DFT results

TlUWO6 (Imma)
functional: r2SCAN+U
electron occupation of the 6s subshell per thallium atom: 1.9
band center ε_6s − E<sub>VBM</sub> of occupied Tl states: -4.23 eV
electron occupation of the 6p subshell per thallium atom: 0.3
band center ε_6p − E<sub>VBM</sub> of occupied Tl states: -3.36 eV
electron occupation of the 6d subshell per uranium atom: 1.6
band center ε_6d − E<sub>VBM</sub> of occupied U states: -4.06 eV

LaNi2Si2N (I4/mmm)
functional: r²SCAN
electron occupation of the 3p subshell per silicon atom: 2.5
occupied Si 3p band centre relative to E<sub>F</sub>: -4.27 eV
electron occupation of the 2p subshell per nitrogen atom: 4.3
occupied N 2p band centre relative to E<sub>F</sub>: -5.38 eV

trigonal Cs<sub>3</sub>BaGe<sub>2</sub>Br<sub>9</sub> (P-3m1)
functional: r2SCAN+rVV10
electron occupation of the 4p subshell per germanium atom: 1.7
electron occupation of the 4p subshell per bromine atom: 5.6
band center ε_4p − E<sub>VBM</sub> of occupied Br states: -2.52 eV

hexagonal W<sub>2</sub>MoTe<sub>2</sub>Se<sub>4</sub> (P-6m2)
functional: r2SCAN+rVV10
electron occupation of the 5d subshell per tungsten atom: 5.0
band center ε_5d − E<sub>VBM</sub> of occupied W states: -3.34 eV
electron occupation of the 4d subshell per molybdenum atom: 5.5
band center ε_4d − E<sub>VBM</sub> of occupied Mo states: -2.29 eV
electron occupation of the 5s subshell per tellurium atom: 1.8
band center ε_5s − E<sub>VBM</sub> of occupied Te states: -11.32 eV

monoclinic Mg<sub>2</sub>FeTa<sub>2</sub>O<sub>8</sub> (C2/c)
functional: r2SCAN+U
electron occupation of the 3d subshell per iron atom: 6.1
band center ε_3d − E<sub>VBM</sub> of occupied Fe states: -3.31 eV
electron occupation of the 5d subshell per tantalum atom: 2.4
band center ε_5d − E<sub>VBM</sub> of occupied Ta states: -5.48 eV
electron occupation of the 2p subshell per oxygen atom: 5.1
band center ε_2p − E<sub>VBM</sub> of occupied O states: -4.19 eV

HfTaCN (R3m)
functional: r²SCAN
electron occupation of the 2p subshell per nitrogen atom: 4.2
occupied N 2p band centre relative to E<sub>F</sub>: -5.71 eV

Y6AsTe5 (C2/m)
functional: r2SCAN+rVV10
electron occupation of the 4d subshell per yttrium atom: 2.2
electron occupation of the 4s subshell per arsenic atom: 1.5
occupied As 4s band centre relative to E<sub>F</sub>: -11.68 eV
electron occupation of the 4p subshell per arsenic atom: 3.8
occupied As 4p band centre relative to E<sub>F</sub>: -3.63 eV
electron occupation of the 5s subshell per tellurium atom: 1.6

tetragonal PaTc<sub>2</sub>Al (P4/mmm)
functional: r²SCAN
electron occupation of the 3p subshell per aluminum atom: 1.9
occupied Al 3p band centre relative to E<sub>F</sub>: -2.96 eV

tetragonal KAu<sub>3</sub>In<sub>4</sub> (P4/mmm)
functional: r²SCAN
electron occupation of the 5p subshell per indium atom: 2.0
occupied In 5p band centre relative to E<sub>F</sub>: -3.36 eV

rhombohedral Cs<sub>2</sub>U<sub>3</sub>RuO<sub>12</sub> (R-3m)
functional: r²SCAN
electron occupation of the 4d subshell per ruthenium atom: 5.7
band center ε_4d − E<sub>VBM</sub> of occupied Ru states: -3.70 eV
electron occupation of the 2p subshell per oxygen atom: 4.6
band center ε_2p − E<sub>VBM</sub> of occupied O states: -3.60 eV

Na3BiV2O8 (P21/c)
functional: r²SCAN
electron occupation of the 2p subshell per oxygen atom: 4.9
band center ε_2p − E<sub>VBM</sub> of occupied O states: -2.47 eV

MoInSn (Fddd)
functional: r²SCAN
electron occupation of the 5s subshell per tin atom: 1.3
occupied Sn 5s band centre relative to E<sub>F</sub>: -7.63 eV
electron occupation of the 5p subshell per tin atom: 2.5
occupied Sn 5p band centre relative to E<sub>F</sub>: -3.28 eV

rhombohedral Sc<sub>4</sub>Ag<sub>3</sub>In (R-3m)
functional: r²SCAN
electron occupation of the 5p subshell per indium atom: 3.0
occupied In 5p band centre relative to E<sub>F</sub>: -2.23 eV

tetragonal Sr<sub>2</sub>Pd<sub>3</sub>CuSi<sub>4</sub> (P-4m2)
functional: r²SCAN
electron occupation of the 4d subshell per palladium atom: 9.3
occupied Pd 4d band centre relative to E<sub>F</sub>: -3.97 eV
electron occupation of the 3d subshell per copper atom: 9.7
occupied Cu 3d band centre relative to E<sub>F</sub>: -3.39 eV
electron occupation of the 3p subshell per silicon atom: 3.1
occupied Si 3p band centre relative to E<sub>F</sub>: -3.04 eV

MgTiCu4 (P4/mmm)
functional: r²SCAN
electron occupation of the 3d subshell per titanium atom: 3.0
occupied Ti 3d band centre relative to E<sub>F</sub>: -1.95 eV
electron occupation of the 3d subshell per copper atom: 9.7
occupied Cu 3d band centre relative to E<sub>F</sub>: -3.24 eV

monoclinic CsAg<sub>2</sub>I<sub>2</sub>Br (P2<sub>1</sub>/m)
functional: r2SCAN+rVV10
electron occupation of the 5p subshell per cesium atom: 6.0
band center ε_5p − E<sub>VBM</sub> of occupied Cs states: -7.58 eV
electron occupation of the 4d subshell per silver atom: 9.9
band center ε_4d − E<sub>VBM</sub> of occupied Ag states: -2.99 eV
electron occupation of the 5p subshell per iodine atom: 5.5
band center ε_5p − E<sub>VBM</sub> of occupied I states: -1.86 eV

Y3Rh2Ge7 (Cmmm)
functional: r²SCAN
electron occupation of the 4p subshell per germanium atom: 2.7
occupied Ge 4p band centre relative to E<sub>F</sub>: -3.41 eV

La2CoAgIn (P4/mmm)
functional: r²SCAN
electron occupation of the 4d subshell per silver atom: 9.8
occupied Ag 4d band centre relative to E<sub>F</sub>: -4.61 eV
electron occupation of the 5s subshell per indium atom: 1.2
occupied In 5s band centre relative to E<sub>F</sub>: -6.00 eV
electron occupation of the 5p subshell per indium atom: 2.2
occupied In 5p band centre relative to E<sub>F</sub>: -2.14 eV

orthorhombic CoTaTe<sub>5</sub> (Cmcm)
functional: r2SCAN+rVV10
electron occupation of the 3d subshell per cobalt atom: 8.0
occupied Co 3d band centre relative to E<sub>F</sub>: -1.46 eV
electron occupation of the 5d subshell per tantalum atom: 4.1
occupied Ta 5d band centre relative to E<sub>F</sub>: -2.67 eV
electron occupation of the 5s subshell per tellurium atom: 1.9
occupied Te 5s band centre relative to E<sub>F</sub>: -11.31 eV

triclinic YZrMn<sub>17</sub> (P1)
functional: r²SCAN
electron occupation of the 4d subshell per yttrium atom: 2.4
occupied Y 4d band centre relative to E<sub>F</sub>: -2.11 eV
electron occupation of the 4d subshell per zirconium atom: 3.2
occupied Zr 4d band centre relative to E<sub>F</sub>: -1.75 eV
electron occupation of the 3d subshell per manganese atom: 5.6
occupied Mn 3d band centre relative to E<sub>F</sub>: -3.27 eV

tetragonal Ba<sub>4</sub>Zn<sub>3</sub> (I4/mmm)
functional: r2SCAN+rVV10
electron occupation of the 5p subshell per barium atom: 6.0
occupied Ba 5p band centre relative to E<sub>F</sub>: -14.34 eV
electron occupation of the 3d subshell per zinc atom: 10
occupied Zn 3d band centre relative to E<sub>F</sub>: -7.29 eV

face-centered cubic Nd
functional: r²SCAN
electron occupation of the 5d subshell per neodymium atom: 2.2
occupied Nd 5d band centre relative to E<sub>F</sub>: -0.88 eV

triclinic C<sub>16</sub>H<sub>12</sub>N<sub>2</sub>O<sub>3</sub> (P-1)
functional: r2SCAN+rVV10
electron occupation of the 2p subshell per carbon atom: 2.7
band center ε_2p − E<sub>VBM</sub> of occupied C states: -4.90 eV
electron occupation of the 1s subshell per hydrogen atom: 0.7
band center ε_1s − E<sub>VBM</sub> of occupied H states: -5.68 eV
electron occupation of the 2p subshell per oxygen atom: 4.4
band center ε_2p − E<sub>VBM</sub> of occupied O states: -3.53 eV

rhombohedral Cu<sub>3</sub>Ag (R-3m)
functional: r²SCAN
electron occupation of the 3d subshell per copper atom: 9.8
occupied Cu 3d band centre relative to E<sub>F</sub>: -2.78 eV
electron occupation of the 4d subshell per silver atom: 9.8
occupied Ag 4d band centre relative to E<sub>F</sub>: -5.33 eV

monoclinic Mg<sub>2</sub>NbPt<sub>3</sub>Sb<sub>3</sub> (Cc)
functional: r²SCAN
electron occupation of the 5p subshell per antimony atom: 3.8
band center ε_5p − E<sub>VBM</sub> of occupied Sb states: -3.96 eV

monoclinic C<sub>8</sub>H<sub>22</sub>I<sub>6</sub>N<sub>2</sub>Pb (P2<sub>1</sub>/c)
functional: r2SCAN+rVV10
electron occupation of the 6p subshell per lead atom: 1.6
band center ε_6p − E<sub>VBM</sub> of occupied Pb states: -3.16 eV
electron occupation of the 2p subshell per carbon atom: 3.0
band center ε_2p − E<sub>VBM</sub> of occupied C states: -5.27 eV
electron occupation of the 5p subshell per iodine atom: 5.3
band center ε_5p − E<sub>VBM</sub> of occupied I states: -1.33 eV

Zr2MnNi2 (Immm)
functional: r²SCAN
electron occupation of the 4d subshell per zirconium atom: 3.2
occupied Zr 4d band centre relative to E<sub>F</sub>: -2.13 eV
electron occupation of the 3d subshell per manganese atom: 5.6
occupied Mn 3d band centre relative to E<sub>F</sub>: -2.77 eV
electron occupation of the 3d subshell per nickel atom: 8.8
occupied Ni 3d band centre relative to E<sub>F</sub>: -2.50 eV

monoclinic Rh<sub>3</sub>Bi<sub>2</sub>Se<sub>2</sub> (C2/m)
functional: r²SCAN
electron occupation of the 4p subshell per selenium atom: 4.3
occupied Se 4p band centre relative to E<sub>F</sub>: -4.07 eV

tetragonal ordered Zr<sub>0.5</sub>Ti<sub>0.5</sub>Zn (P4/mmm)
functional: r²SCAN
electron occupation of the 4d subshell per zirconium atom: 3.6
occupied Zr 4d band centre relative to E<sub>F</sub>: -1.65 eV
electron occupation of the 3d subshell per titanium atom: 3.2
occupied Ti 3d band centre relative to E<sub>F</sub>: -1.43 eV
electron occupation of the 3d subshell per zinc atom: 9.9
occupied Zn 3d band centre relative to E<sub>F</sub>: -7.30 eV

VCuZn2 (P4/mmm)
functional: r²SCAN
electron occupation of the 3d subshell per vanadium atom: 4.2
occupied V 3d band centre relative to E<sub>F</sub>: -1.64 eV
electron occupation of the 3d subshell per copper atom: 9.8
occupied Cu 3d band centre relative to E<sub>F</sub>: -3.43 eV
electron occupation of the 3d subshell per zinc atom: 10
occupied Zn 3d band centre relative to E<sub>F</sub>: -7.67 eV

rhombohedral La<sub>5</sub>Co<sub>2</sub>B<sub>6</sub> (R-3m)
functional: r²SCAN
electron occupation of the 5d subshell per lanthanum atom: 2.3
occupied La 5d band centre relative to E<sub>F</sub>: -1.86 eV
electron occupation of the 4f subshell per lanthanum atom: 0.2
occupied La 4f band centre relative to E<sub>F</sub>: -1.55 eV
electron occupation of the 3d subshell per cobalt atom: 7.8
occupied Co 3d band centre relative to E<sub>F</sub>: -1.99 eV

orthorhombic Zr<sub>4</sub>Rh<sub>3</sub>Cu (Pmmm)
functional: r²SCAN
electron occupation of the 4d subshell per zirconium atom: 3.0
occupied Zr 4d band centre relative to E<sub>F</sub>: -2.77 eV
electron occupation of the 4d subshell per rhodium atom: 8.3
occupied Rh 4d band centre relative to E<sub>F</sub>: -3.27 eV
electron occupation of the 3d subshell per copper atom: 9.7
occupied Cu 3d band centre relative to E<sub>F</sub>: -3.43 eV